First-principles data

| formula | space group | functional | remark | enthalpy of mixing ΔH_mix from the Pm-3n end members Mo₃Rh and Mo₃Co [meV/atom] |
|---|---|---|---|---|
| CoMo₆Rh | Pm-3, cubic | AM05+SOC | doubtful: it includes the strain energy of another functional's geometry | 6.026 |